Simulation summary

1. ordered TaW$_{1.5}$Mo$_{0.5}$ [Cmmm, No. 65]: r²SCAN nearest-neighbour W–Mo distance 2.74 Å, nearest-neighbour Ta–W distance 2.76 Å
2. Mg$_{5}$ZrPd$_{4}$ [P4/mmm, No. 123]: r²SCAN nearest-neighbour Mg–Pd distance 2.73 Å, first-neighbor distance r(Zr–Zr) 3.11 Å
3. PbMnTeO$_{6}$ [P312, No. 149]: r2SCAN+U nearest-neighbour Mn–O distance 1.91 Å, nearest-neighbour Te–O distance 1.93 Å, nearest-neighbour Pb–O distance 2.55 Å
4. Zr2MnGa2 [P4/mbm]: r²SCAN first-neighbor distance r(Ga–Ga) 2.51 Å, nearest-neighbour Mn–Ga distance 2.65 Å, nearest-neighbour Zr–Ga distance 2.75 Å
5. Y$_{2}$NbRu$_{5}$B$_{2}$ [P4/mbm, No. 127]: r²SCAN nearest-neighbour Ru–B distance 2.25 Å, nearest-neighbour Nb–Ru distance 2.70 Å, nearest-neighbour Y–B distance 2.79 Å
6. AgNpO2(SeO3) [P21/c]: r2SCAN+U nearest-neighbour Se–O distance 1.70 Å, nearest-neighbour Np–O distance 1.85 Å, nearest-neighbour Ag–O distance 2.31 Å
7. HgUO$_{4}$ [Cmmm, No. 65]: r2SCAN+rVV10 nearest-neighbour U–O distance 1.85 Å, nearest-neighbour Hg–O distance 2.05 Å
8. Cs$_{3}$ICl$_{6}$ [Pbam, No. 55]: r2SCAN+rVV10 nearest-neighbour I–Cl distance 2.52 Å, first-neighbor distance r(Cl–Cl) 3.27 Å, nearest-neighbour Cs–Cl distance 3.48 Å
9. Ba7BiTe5 [Cmcm]: r2SCAN+rVV10 nearest-neighbour Ba–Te distance 3.43 Å, nearest-neighbour Ba–Bi distance 3.56 Å
10. MgIr$_{2}$Sn [P4/mmm, No. 123]: r²SCAN nearest-neighbour Ir–Sn distance 2.74 Å, nearest-neighbour Mg–Ir distance 2.75 Å
11. ScCrIr$_{2}$Sb$_{2}$ [Pmn2$_{1}$, No. 31]: r²SCAN nearest-neighbour Cr–Ir distance 2.55 Å, nearest-neighbour Ir–Sb distance 2.63 Å, nearest-neighbour Sc–Ir distance 2.71 Å
12. FeNiIr2 [I-4m2]: r²SCAN nearest-neighbour Fe–Ir distance 2.62 Å, nearest-neighbour Ni–Ir distance 2.62 Å
13. FeRh$_{2}$Pt$_{9}$ [P4/mmm, No. 123]: r²SCAN nearest-neighbour Fe–Pt distance 2.72 Å, first-neighbor distance r(Pt–Pt) 2.72 Å, nearest-neighbour Rh–Pt distance 2.72 Å
14. SrGa4Sn2 [C2/c]: r²SCAN first-neighbor distance r(Ga–Ga) 2.64 Å, nearest-neighbour Ga–Sn distance 2.70 Å, nearest-neighbour Sr–Ga distance 3.11 Å
15. YbTaH$_{7}$ [P2$_{1}$/m, No. 11]: r²SCAN nearest-neighbour Ta–H distance 1.80 Å, nearest-neighbour Yb–H distance 2.22 Å
16. (C6H6O2)(C10H2N4) [P-1]: r2SCAN+rVV10 nearest-neighbour H–O distance 0.98 Å, nearest-neighbour C–H distance 1.08 Å, nearest-neighbour C–N distance 1.15 Å, nearest-neighbour C–O distance 1.36 Å, first-neighbor distance r(C–C) 1.39 Å